[a collision-limit estimate on CCSD(T)//PBE0-D3(BJ) with Lindemann falloff] gas-phase reaction NbF3 → NbF2 + F (remark: not checked against measurements; a ground state's spin is unsure): upper bound on the rate constant as log10(k/s⁻¹), 300 °C, 100 Pa N2 = -35.4
[a collision-limit estimate on CCSD(T)//PBE0-D3(BJ) with Lindemann falloff] gas-phase reaction SiHBr3 → SiBr3 + H (remark: not checked against measurements): upper bound on the rate constant as log10(k/s⁻¹), 300 °C, 100 Pa N2 = -18.1
[a collision-limit estimate on ωB97M-V//PBE0-D3(BJ) with Lindemann falloff] gas-phase reaction Ru(C2H5)Cp(CO)2 → Ru(C2H5)Cp(CO) + CO (remark: not checked against measurements; the bound may be far too high): upper bound on the rate constant as log10(k/s⁻¹), 300 °C, 100 Pa N2 = 5.5
[a collision-limit estimate on ωB97M(2)//PBE0-D3(BJ) with Lindemann falloff] gas-phase reaction MoO2I2 → MoO2I + I (remark: not checked against measurements): upper bound on the rate constant as log10(k/s⁻¹), 300 °C, 100 Pa N2 = -11.0
[a collision-limit estimate on r²SCAN-D4//PBE0-D3(BJ) with Lindemann falloff] gas-phase reaction RhCp(CO)2 → RhCp(CO) + CO (remark: not checked against measurements; the program warned about an electronic state; a ground state's spin is unsure): upper bound on the rate constant as log10(k/s⁻¹), 300 °C, 100 Pa N2 = -5.0
[a collision-limit estimate on ωB97M-V//PBE0-D3(BJ) with Lindemann falloff] the gas-phase reaction BH2N(C(CH3)(NCH(CH3)2))(CH(CH3)2) → BH2N(C(CH3)(NCH(CH3)2))(CHCH3) + CH3 (remark: not checked against measurements): upper bound on the rate constant as log10(k/s⁻¹), 300 °C, 100 Pa N2 = -10.5
[a collision-limit estimate on ωB97M(2)//PBE0-D3(BJ) with Lindemann falloff] gas-phase reaction Al(CH3CH(CH2)CH3)3 → Al(CH3CH(CH2)CH3)2 + CH3CH(CH2)CH3 (remark: not checked against measurements): upper bound on the rate constant as log10(k/s⁻¹), 300 °C, 100 Pa N2 = -9.3
[a collision-limit estimate on CCSD(T)//PBE0-D3(BJ) with Lindemann falloff] gas-phase reaction CH3CH(CH3)OH → CH3C(CH3)OH + H (remark: not checked against measurements): upper bound on the rate constant as log10(k/s⁻¹), 300 °C, 100 Pa N2 = -18.7
[a collision-limit estimate on CCSD(T)//PBE0-D3(BJ) with Lindemann falloff] gas-phase reaction WOBr4 → WOBr3 + Br (remark: not checked against measurements): upper bound on the rate constant as log10(k/s⁻¹), 300 °C, 100 Pa N2 = -2.1
[a collision-limit estimate on CCSD(T)//PBE0-D3(BJ) with Lindemann falloff] gas-phase reaction Al(C2H5)Br2 → AlBr2 + C2H5 (remark: not checked against measurements): upper bound on the rate constant as log10(k/s⁻¹), 300 °C, 100 Pa N2 = -10.0
[a collision-limit estimate on PBE0-D3(BJ) with Lindemann falloff] gas-phase reaction CH3C(CH2)CH3 → CH3CCH2 + CH3 (remark: not checked against measurements): upper bound on the rate constant as log10(k/s⁻¹), 300 °C, 100 Pa N2 = -17.5
[a collision-limit estimate on r²SCAN-D4//PBE0-D3(BJ) with Lindemann falloff] gas-phase reaction CH2CO → CH2 + CO (remark: not checked against measurements; the products need a change of spin): upper bound on the rate constant as log10(k/s⁻¹), 300 °C, 100 Pa N2 = -17.9